- Ni7CuN2 (P4/mmm, tetragonal), on the lattice of Mn7CuN2: MVS average DOS within approximately ±0.2 eV of the Fermi level 1.523 states/eV per atom, spin polarization near EF -75.73 %, maximum site-projected spin moment 0.856 μ_B